At the PBEsol on HSE06 geometries level, the H-Zr pair (Hᵢ–Zr_Al) in α-Al₂O₃ (charge +1, spin 1/2, about C1 symmetry, nucleus: Al with 6 O at 1.83 to 2.04 Å, 3.36 Å from the atom with the most spin) (remark: this charge is never the stable one) shows a ²⁷Al quadrupolar coupling constant of 3.32 MHz and a ∫(ρ↑ − ρ↓) dV over the atom's Voronoi cell of 0.006 electrons.
At the r2SCAN on HSE06 geometries level, Tc substituting for Al (Tc_Al) in wurtzite AlN in #186 (charge +1, spin 1/2, about Cs symmetry, nucleus: Al with 4 N at 1.87 to 1.92 Å, 2.97 Å from the atom with the most spin, mean of 2 alike) shows a ²⁷Al quadrupolar coupling constant of 4.93 MHz and a ∫(ρ↑ − ρ↓) dV over the atom's Voronoi cell of 0.003 electrons.